r²SCAN+U gives rhombohedral MnSO$_3$ in R$\bar{3}$ (at 600 K) a κ$_L$,a of 1.4 W/(m·K), a b-axis lattice thermal conductivity of 1.4 W/(m·K) and a κ$_{lat}$ (c axis) of 1.6 W/(m·K).
r²SCAN gives monoclinic Al$_2$O$_3$ in C2/m (at 600 K) a phonon thermal conductivity of 13 W/(m·K), a lattice contribution to thermal conductivity in the isotopically pure limit of 13 W/(m·K), a phonon thermal conductivity κ$_{ph}$ in grains of size 100 nm of 8.7 W/(m·K), a phonon thermal diffusivity D$_{ph}$ of 3.2 mm²/s, a C$_V$ of 3.95 MJ/(m³ K) and an anharmonic linewidth/frequency (heat-capacity-weighted, %) of 1.6.
r²SCAN gives orthorhombic Ti$_3$O$_3$N$_2$ in Cmcm (at 600 K) a κ$_L$,a of 5.3 W/(m·K), a b-axis lattice thermal conductivity of 4.3 W/(m·K) and a κ$_{lat}$ (c axis) of 5.4 W/(m·K).
r²SCAN+U predicts that monoclinic Cu$_2$NiSiO$_5$ in C2/m (at 600 K) has a κ$_L$,a of 2.7 W/(m·K), a b-axis lattice thermal conductivity of 2.2 W/(m·K) and a κ$_{lat}$ (c axis) of 3.6 W/(m·K).